First-principles data

## SSeTl [P21/c, No. 14]
r²SCAN+D3(BJ) results
hole effective mass (harmonic mean over directions): 0.468 mₑ

## Cs3SO4F [P-43m]
HSE06+BSE results
binding energy of the first direct exciton: 1.221 eV
refractive index n at 589 nm with electron-hole interaction: 1.630

## AsCo2O2Sb [P21, No. 4]
HSE06 results
formation energy from the elements: -0.54 eV per atom

## BaCrF6 [R-3m, No. 166], under 12 GPa
PBEsol results
magnetic moment: 0.25 μ_B/atom

## Ba2CN2Br2 [C2/m], -1.5% biaxial strain in the (001) plane
r2SCAN results
V/N: 26.7 A^3/atom

## Ba2SrAu [P4/mmm]
BEEF-vdW results
V/N: 46.2 A^3/atom

## As2O8ScY [I-4m2, No. 119]
r2SCAN results
V/N: 12.3 A^3/atom

## Al2Cu3O6Sc [C2/m, No. 12]
PET-MAD-S 1.6 (machine-learned potential) results
bulk modulus B: 167 GPa

## GaPt2Sc [I4/mmm, No. 139]
PET-MAD-S 1.6 (machine-learned potential) results
frequency of the lowest Γ-point optical mode (negative values denote imaginary frequencies): 86.23 cm^-1

## FrLiSeTeZn [C2221, No. 20]
r2SCAN results
remark: without LO-TO splitting
highest Γ-point phonon frequency: 366 cm^-1

## Sn4Te4SSe3 [Cm]
rVV10 results
remark: without LO-TO splitting
highest Γ-point phonon frequency: 200 cm^-1

## Au5SiSb [P4/mmm]
PBEsol results
elastic modulus C33: 179.4 GPa
elastic modulus C44: 30.93 GPa
Voigt-Reuss-Hill Poisson ratio ν_VRH: 0.402
v_L (polycrystal): 3.435 km s⁻¹
aggregate shear-wave velocity V_S: 1.392 km s⁻¹
Debye temperature Θ_D from the average sound velocity: 178.0 K

## NbPd2Cu [P4/mmm]
r2SCAN results
frequency of the lowest Γ-point optical mode (negative values denote imaginary frequencies): 104.5 cm^-1

## MoSiB4 [P6/mmm]
PBEsol results
bulk modulus B: 200 GPa

## AsCaMnPRh [Imm2, No. 44]
PET-OMat-S (machine-learned potential) results
max. Γ phonon freq. (computed cell): 386.9 cm^-1
energy relative to the composition-weighted average of CaMnRhP2 and CaMnRhAs2 in their I-4m2 forms: 0.717 meV per atom

## Cs2KLa3SeTe5 [P1, No. 1]
r2SCAN results
remark: doubtful
electron band mass: 0.63 mₑ

## C3Ta4Zr2 [P31m, No. 157], lattice parameters set to Ta4Nb2C3 values
TM results
calculated band gap E_g: 0.00 eV

## O2Sc2Se [P-3m1, No. 164]
PBEsol results
hole effective mass (harmonic mean over directions): 0.452 mₑ
G_H: 75.02 GPa
modulus of elasticity (Hill average): 190.4 GPa
elastic modulus C11: 224.5 GPa
elastic modulus C12: 95.86 GPa

## HfIrRhSn [I-4m2]
PBEsol results
bulk modulus B: 213 GPa

## Ag2AlGaS2Te2 [P1, No. 1]
PET-MAD-S 1.6 (machine-learned potential) results
bulk modulus B: 52 GPa

## diyttrium carbide electride [R-3m, No. 166]
PET-OMAD-S (machine-learned potential) results
remark: without LO-TO splitting
highest Γ-point phonon frequency: 407 cm^-1

## MgTeO4 [I-4]
SevenNet-0 (machine-learned potential) results
bulk modulus B: 9 GPa

## Au4InPbTi6 [I4/mmm, No. 139]
MACE-MPA-0 (machine-learned potential) results
bulk modulus B: 110 GPa

## Hf2N3Sc [P-3m1, No. 164]
HSE06 results
frequency of the lowest Γ-point optical mode (negative values denote imaginary frequencies): 109.6 cm^-1

## La2ScSi2 [Immm, No. 71]
HSE06 results
density of states within about 0.2 eV of the Fermi energy: 0.703 states/eV per atom

## AuIn [Pnma]
HSE06 results
V/N: 21.3 A^3/atom

## AgW4 [I4/m, No. 87]
r2SCAN results
formation energy from the elements: 0.52 eV per atom

## CdHfN2 [I41/amd]
HSE06 results
electron band mass: 0.23 mₑ

## LaAg3Si [Cm], on the lattice of LaAg3Ga
PBEsol results
mean nearest-neighbour distance: 2.644 Å
⟨d⟩ from the Si site to its 5 NNs: 2.659 Å

## Ni2Ti [Fd-3m, No. 227]
HSE06 results
V/N: 12.2 A^3/atom

## germanium disulfide (GeS2) [Fdd2, No. 43], shear strain of +3% between the [001] and [010] directions
r2SCAN results
strain energy per atom: 0.537 meV per atom
shear stress component: 0.184 GPa

## CaAl2O4 [P21/m], +1.2% uniaxial strain along [100]
rigid-ion Morse (force field) results
strain energy per atom: 1.472 meV per atom
stress along the uniaxial loading direction (positive for tension): 3.805 GPa